formula & case & functional & largest long-lived d-shell local moment in the paramagnetic state [μB] & maximum instantaneous local moment of a d shell [μB] \\
\hline
Heusler AlCo2Zr & Ga_Al, 1 in 8 & PBEsol+DMFT & 0.419 & 1.443 \\